Computed values

r2SCAN gives Nb₂NiZn₃ (space group P6₃/mmc) a slope of ln(magnetic moment) vs. ln(volume) of 2.74 and an inverse volume compressibility of 168 GPa.
r2SCAN predicts that FeTa₅ (space group P4/mmm) has a slope of ln(magnetic moment) vs. ln(volume) of 2.67 and an inverse volume compressibility of 200 GPa.
r2SCAN gives CrGaRh₂ (space group Fm-3m) a slope of ln(magnetic moment) vs. ln(volume) of 0.72 and an inverse volume compressibility of 206 GPa.
r2SCAN gives GeMnPr (space group P4/nmm) (remark: 4f moments left out) a slope of ln(magnetic moment) vs. ln(volume) of 0.41 and an inverse volume compressibility of 73.7 GPa.